First-principles data

When an ultrathin sheet of Pt3SSe4Te (-0.8% uniaxial strain along the shortest lattice vector) is calculated with HSE06@PBE, the theoretical smallest direct gap is 1.541 eV. When HfGeO4 (P-4m2) is calculated with GW (G0W0@LDA), the theoretical smallest direct gap is 2.097 eV. We ran PBE0 on trigonal AlCu2InO4 (P-3m1, no. 164) and found that its theoretical smallest direct gap is 4.177 eV. We ran HSE06@PBE on Na2S (P63/mmc) (at 4 GPa) and found that its theoretical smallest direct gap is 3.034 eV.